Simulation summary

Formula  Space group  System  Theory  Remark  Result
MnMoP₂  P6₃/mmc  -  PBEsol  -  density of states within about 0.2 eV of the Fermi level 0.492 states/eV per atom; shear modulus (Hill average) 131.7 GPa; Young's modulus (Hill average) 325.6 GPa; elastic constant C11 316.2 GPa; elastic constant C12 114.7 GPa; elastic constant C13 154.7 GPa
Sc6PtSe2  P-62m  -  PBEsol  -  volume 19.5 Å³ per atom
CoPtGe8  C222  -  PET-OMat-S (machine-learned potential)  -  shear modulus (Hill average) 38.46 GPa; Young's modulus (Hill average) 98.40 GPa; Poisson's ratio (Hill average) 0.279; longitudinal speed of sound in a polycrystal 3.975 km/s; transverse speed of sound in a polycrystal 2.200 km/s; elastic Debye temperature 281.4 K
Cd3ZnS3Se  R3m  -  BEEF-vdW  doubtful: it includes the strain energy of another functional's geometry  formation energy -0.49 eV per atom
Ca₂LaTaO₆  R-3  -  PBEsol  -  bulk modulus 134 GPa
InGaCl₆  C2  -  HSE06+BSE  -  binding energy of the lowest direct exciton 1.280 eV; energy of the lowest bright exciton 4.451 eV; refractive index at 589 nm with excitons 1.976
Ni₅Si₂  C2/c  -  PBEsol  doubtful: it relaxed to a cell whose proportions differ from the given one's by over 8%; without LO-TO splitting  highest zone-center phonon frequency 422 cm⁻¹
TlCrF₆  R-3  +0.75% isotropic strain within the (0001) plane  SOGGA11-X  -  largest spin moment on one atom 2.862 μB